Simulation summary

According to HSE06+BSE, ScAlF6 in No. 148 has an EB of the lowest-lying direct exciton of 3.091 eV, an excitation energy of the lowest-lying bright excitonic state of 6.927 eV and a refractive index at 589 nm including excitonic effects of 1.458. According to HSE06, Fr2AgScBr2Cl4 in No. 139 has a calculated Eg^dir of 4.625 eV. At the PBEsol level, W2VC3 in No. 8 shows a heat of formation of -0.22 eV per atom. According to r2SCAN, SnPbGe2 in No. 26 ((001) biaxial strain, ε = +1.6%) has a lowest zone-centre optic mode frequency (negative when imaginary) of 29.52 1/cm.